DFT results

| crystal | case | functional | remark | Bader charge of the reacting O atom at the transition state [e] | Bader charge of the reacting Sn atom at the transition state [e] | Bader charge of the reacting F atom at the transition state [e] | Bader charge of the reacting H atom at the transition state [e] |
|---|---|---|---|---|---|---|---|
| α-cristobalite SiO2(101) slab terminated by 4.9 single Si–OH groups per nm² of surface | etch step (*O)2SnF2 + HF(g) → (*O)SnF3···*OH (HF adding across the Sn-O back bond; once the site has reacted with 1 HF; Sn in place of the reacting Si atom; the site also has a dative bond to *OH), 1.63 nm² surface cell | r²SCAN+rVV10 | charges from the smooth valence density | -1.46 | 2.68 | -0.74 | 0.70 |